Calculated properties

Within r²SCAN, the (110) surface of Zr15HgPb16O48 (P1) is found to have a γ_surf of 0.77 J/m2.